As3 Ga4 Sb1 (No. 8) / DFT-r2SCAN / ΔH_mix relative to GaAs (P63mc) and GaSb (P63mc) 29.75 meV/atom